Calculated properties

Hg2Mg2Se3Te (P-4m2), +0.8% biaxial strain in the (100) plane
functional: DFT-LDA
remark: without LO-TO splitting
highest zone-center phonon: 292 cm-1